Simulation summary

Formula; Space group; Method; Result
rhombohedral Mg2Ir3Si; R-3m; DFT (r2SCAN); "Ir quadrupolar coupling magnitude 589 MHz; highest Ir NQR frequency 295 MHz"
SrAu4In6; I-42m; DFT (r2SCAN); "Au quadrupolar coupling magnitude 140 MHz; highest Au NQR frequency 76.3 MHz"
tetragonal La2Rh3IrGe4; P-4m2; DFT (r2SCAN); "Ir quadrupolar coupling magnitude 106 MHz; highest Ir NQR frequency 53.0 MHz"
tetragonal Cs2AuICl6; I4/mmm; r²SCAN+rVV10; "Au quadrupolar coupling magnitude 387 MHz; highest Au NQR frequency 194 MHz"
KAuSn3; I4mm; DFT (r2SCAN); "Au quadrupolar coupling magnitude 115 MHz; highest Au NQR frequency 57.3 MHz"
monoclinic Ti8Nb2Ir; C2/m; DFT (r2SCAN); "Ir quadrupolar coupling magnitude 85.7 MHz; highest Ir NQR frequency 45.7 MHz"
orthorhombic PdAu2Zn6; Immm; DFT (r2SCAN); "Au quadrupolar coupling magnitude 191 MHz; highest Au NQR frequency 96.1 MHz"
rhombohedral La6CoRh2Ir; R3; DFT (r2SCAN); "Ir quadrupolar coupling magnitude 263 MHz; highest Ir NQR frequency 131 MHz"
BaAu4In4; P42/nmc; DFT (r2SCAN); "Au quadrupolar coupling magnitude 157 MHz; highest Au NQR frequency 79.3 MHz"
hexagonal CaIr3Ga2; P6/mmm; DFT (r2SCAN); "Ir quadrupolar coupling magnitude 322 MHz; highest Ir NQR frequency 164 MHz"
hexagonal BaAuIn; P-6m2; DFT (r2SCAN); "Au quadrupolar coupling magnitude 482 MHz; highest Au NQR frequency 241 MHz"
Hf5Co2Au; I4/mcm; DFT (r2SCAN); "Au quadrupolar coupling magnitude 48.0 MHz; highest Au NQR frequency 24.0 MHz"
monoclinic Sr2Ir2In3; C2/m; DFT (r2SCAN); "Ir quadrupolar coupling magnitude 414 MHz; highest Ir NQR frequency 232 MHz"
Sr2Cu3AuAs4; P-4m2; DFT (r2SCAN); "Au quadrupolar coupling magnitude 8.89 MHz; highest Au NQR frequency 4.45 MHz"
tetragonal Mg2Au2Sn; P4/mbm; DFT (r2SCAN); "Au quadrupolar coupling magnitude 119 MHz; highest Au NQR frequency 66.4 MHz"
monoclinic Sr6RuIr2O12; C2/m; DFT (r2SCAN); "Ir quadrupolar coupling magnitude 303 MHz; highest Ir NQR frequency 151 MHz"
tetragonal Pd2Cu9Au; P4/mmm; DFT (r2SCAN); "Au quadrupolar coupling magnitude 18.7 MHz; highest Au NQR frequency 9.33 MHz"
orthorhombic CaIrZnIn; Cmc21; DFT (r2SCAN); "Ir quadrupolar coupling magnitude 126 MHz; highest Ir NQR frequency 70.5 MHz"
tetragonal CaLaMg2Au4; P4/mmm; DFT (r2SCAN); "Au quadrupolar coupling magnitude 19.3 MHz; highest Au NQR frequency 10.3 MHz"